We ran DFT-r2SCAN on Ag2MnSnS4 [I-42m] and found that its average QTAIM atomic volume of Ag is 22.3 Å³, its average QTAIM atomic volume of Mn is 14.4 Å³, its average QTAIM atomic volume of Sn is 18.7 Å³ and its average QTAIM atomic volume of S is 27.7 Å³.